DFT results

formula & space group & case & functional & remark & electron affinity [eV] \\
\hline
CaAlO$_4$B(130) surface & #37 & terminated by O over Ca (out of CaB), B (out of CaB), O and 3 O, from the bulk band edges & r2SCAN meta-GGA & - & 1.47 \\
BiSiSe3 & R-3 & (10-17) surface, ending in Se over Se (out of SiSe), Si (out of SiSe), BiSe and Se, from the bulk band edges & r2SCAN+rVV10 & - & 4.27 \\
SnZnSbP(010) surface & #9 & terminated by SnSb over P, from the bulk band edges & HSE06 hybrid DFT & - & 4.02 \\
ZnSr$_2$F$_6$(010) surface & #64 & terminated by F over Sr, from the bulk band edges & HSE06 hybrid DFT & - & 1.06 \\
chalcopyrite ZnGeSb2 & I-42d & (001) surface, ending in half a plane of Sb over ZnGe, from the bulk band edges & r2SCAN+rVV10 & - & 4.42 \\
InAuZr(311) surface & #216 & terminated by In over Zr, from the bulk band edges & HSE06 hybrid DFT & - & 3.78 \\
Ag2InAlSe4 & I-4 & (101) surface, ending in Se over In, from the bulk band edges & r2SCAN+rVV10 & - & 4.83 \\
Ba3Si6O12N2 & P-3 & (10-10) surface, ending in Si over O, from the bulk band edges & r2SCAN meta-GGA & - & 0.85 \\
OsLa$_6$I$_{10}$(011) surface & #2 & terminated by I over I (out of LaI), I, La (out of LaI), La and La, from the bulk band edges & r2SCAN+rVV10 & - & 3.76 \\
trirutile Ta$_2$MgO$_6$(110) surface & - & terminated by 2 O over O, from the bulk band edges & r2SCAN meta-GGA & - & 4.45 \\
C16H12N2O5Pb & C2/c & (021) surface, ending in H (out of PbOH2) over H (out of CH), CH (out of C2H4), C (out of C2O), half a plane of C, CH, H, CO (out of C2O), CH3 (out of C2H4), C, CH, C (out of CH), C2N, PbOH (out of PbOH2) and N, from the bulk band edges & HSE06 hybrid DFT & - & 2.26 \\
ZrCu$_2$Te$_2$Se(40-1) surface & #12 & terminated by Te over Cu and Te, from the bulk band edges & r2SCAN meta-GGA & - & 4.29 \\
BaFeN2 & Cmce & (130) surface, ending in Ba over N, Fe, N and Ba, from the bulk band edges & HSE06 hybrid DFT & The ionisation energy lies outside the usual range, so it may be wrong & 0.63 \\
Ba2MgUO6 & Fm-3m & (100) surface, ending in MgUO4 over Ba2O2, from the bulk band edges & r2SCAN meta-GGA & - & 2.51 \\
SrLiBS$_3$(100) surface & #62 & terminated by a half-occupied layer of Li over S, from the bulk band edges & HSE06 hybrid DFT & - & 2.45 \\
Ga$_2$Te$_5$(101) surface & #87 & terminated by Te over Ga, from the bulk band edges & HSE06 hybrid DFT & - & 3.99 \\